PBE0-D3(BJ)//ωB97X-D3(BJ) run on SeH⁻ + NH2 channel of dissociative attachment to SeH(NH2) in the gas phase (remark: not checked against measurements) finished: thermodynamic threshold energy at 0 K = 0.24 eV